We ran RPBE//rev-vdW-DF2 on N(CH₃)₂(a) + N₂H₄(a) → HN(CH₃)₂(a) + NH₂NH(a) on a Mo(321) surface (remark: not checked against measurements) and found that its reaction energy E_rxn, non-interacting separate adsorbates is 0.06 eV.
We ran HSE06-D3(BJ)//r²SCAN+rVV10 on the reaction O-H* + SiH3Me → O-SiH2Me* + H2 (SiH3Me = methylsilane) on amorphous SiO₂ with 4.1×10¹⁴ OH/cm² (lateral cell area: 1.45 nm²) (remark: not checked against measurements; one patch of a glass that a learned potential made; the slab has a lower form) and found that its energy change of reaction from isolated reactants to adsorbed products is -1.13 eV, its overall reaction energy, separated reactants to separated products is -1.07 eV and its energy required to desorb the gaseous product is 0.06 eV.
When the reaction RuO4 → RuO3* + O* at a full inhibitor layer of butanethiol (bound by BuSH → C4H9S* + ½ H2; 5.7 per nm²) on bare Ru(0001) slab (lateral cell area: 1.57 nm²) is calculated with r²SCAN+rVV10 (remark: not checked against measurements; the inhibitors move aside, over an unknown barrier), the energy change of reaction from isolated reactants to adsorbed products is -3.31 eV.